DFT results

MoReS₄, nanosheet, biaxially strained in plane by +0.8% by DFT (LDA) => computed band-gap energy 0.0 eV
cubic perovskite BaTiO₃, -2% equibiaxial strain in (001) by WC => computed band-gap energy 1.7 eV [expt.: unstrained BaTiO3 (Pm-3m): band gap 3.41 eV (thermal gap from high-temperature equilibrium conductivity (above 600 C), conductivity minimum vs PO2)]